Calculated properties

HSE06 gives Mo replacing Nb (next to 2 C and 4 N) in tetragonal TiNb3C2N2 in I4/mmm (1 out of 12) a substitution energy of 1.86 eV.
MACE-MPA-0+D3(BJ) (machine-learned potential) gives P replacing O (2-fold site) in orthorhombic CuSiO3 in Pmma (1 out of 18) (remark: not the ground state) a substitution energy of 5.05 eV.
BEEF-vdW gives Ni replacing Ge in tetragonal MgGeP2 in I-42d (1 out of 8) a substitution energy of 1.69 eV.
MACE-MPA-0 (machine-learned potential) predicts that S replacing O (site 2 of 2) in monoclinic LaNbO4 (1 out of 16) has a substitution energy of 3.64 eV.
OFR2 gives Fe replacing Ru in rhombohedral Na4RuH6 in R-3c (1 out of 4) (remark: doubtful: it includes the strain energy of another functional's geometry) a substitution energy of 0.84 eV.
rMS-RPBEl predicts that Sb replacing Ge (site 1 of 4) in trigonal Ni6PtGe4 in P3m1 (1 out of 12) (remark: doubtful: it includes the strain energy of another functional's geometry) has a substitution energy of 0.04 eV.
SevenNet-0 (machine-learned potential) gives Bi replacing Cu (site 2 of 2) in famatinite-type Cu3SbSe4 (1 out of 24) a substitution energy of 0.30 eV.
PET-OMat-S (machine-learned potential) predicts that Nb replacing Ta (site 1 of 2) in tetragonal HfTa3C4 in I4/mmm (1 out of 12) has a substitution energy of 0.23 eV.
TPSS predicts that Si replacing P (site 2 of 5) in monoclinic In6P5As in Pm (1 out of 10) (remark: doubtful: it includes the strain energy of another functional's geometry) has a substitution energy of 1.70 eV.
BEEF-vdW gives Cu replacing Cr in tetragonal CaCrNiAs2 in I-4m2 (1 out of 5) (remark: doubtful: it includes the strain energy of another functional's geometry) a substitution energy of 0.35 eV.
rVV10 predicts that Sn substituting for Se (site 1 of 2) in epsilon-InSe in P-6m2 (1 in 16) (remark: doubtful) has a substitution energy of 2.32 eV.
r²SCAN gives Cd substituting for In in H2InAsO5 in P-1 (1 in 4) a substitution energy of 3.31 eV.
PBEsol gives Se replacing Br in cubic K2RuBr6 in Fm-3m (1 out of 24) a substitution energy of 1.01 eV.
HSE06 predicts that Ge replacing O (next to 1 Mg and 2 Mo) in wolframite-type MgMoO4 (1 out of 16) (remark: doubtful: two programs disagree under PBEsol) has a substitution energy of 5.22 eV.
AM05 gives Sn replacing Ga in tetragonal Y2CuGa in P4/mmm (1 out of 8) (remark: doubtful: it includes the strain energy of another functional's geometry) a substitution energy of -0.13 eV.
BEEF-vdW predicts that Hf replacing Zr in tetragonal ZrIr2In in P4/mmm (1 out of 8) (remark: doubtful: it includes the strain energy of another functional's geometry) has a substitution energy of -0.13 eV.
r2SCAN+D3(BJ) predicts that Ge replacing Bi (site 2 of 2) in trigonal CuBi4Te7 in P-3m1 (1 out of 12) has a substitution energy of 0.80 eV.
SevenNet-0 (machine-learned potential) gives Fe substituting for Ge in NaGaGeS4 in I-4 (1 in 4) a substitution energy of 1.15 eV.
PBEsol gives Br replacing S in orthorhombic SnS in Pnma (1 out of 16) (remark: doubtful: it relaxed to a cell whose proportions differ from the given one's by over 8%) a substitution energy of 0.24 eV.
r²SCAN gives Ta replacing Y (site 2 of 2) in hexagonal YInO3 in P6_3cm (1 out of 6) a substitution energy of 4.04 eV.
HSE06 gives Cd replacing In in orthorhombic Pd8In2Bi in Cmmm (1 out of 6) a substitution energy of 0.94 eV.
PBEsol gives Zn substituting for In in InGaSn2 in P4/mmm (1 in 8) (remark: doubtful: the cells may differ in a second way, such as a distortion that only some of them made, so their differences needn't come from the stated change) a substitution energy of 0.94 eV.
SCAN+rVV10 gives Na replacing Cr in C11b Cr2Al in I4/mmm (1 out of 18) (remark: doubtful: it includes the strain energy of another functional's geometry) a substitution energy of 3.84 eV.
BEEF-vdW gives vanadium replacing Ti in tetragonal TiNb2Mo5 in I4/mmm (1 out of 4) (remark: doubtful: it includes the strain energy of another functional's geometry) a substitution energy of 0.09 eV.